First-principles data

Calculations on Hf2K3Te6Zr (Cm, #8) with hybrid DFT (HSE06) yield a D(E) averaged from about 0.4 eV below to about 0.4 eV above E_F of 0.421 states/eV per atom and a ΔH_mix relative to KZrTe2 (R3m) and KHfTe2 (R3m) of -2.162 meV per atom.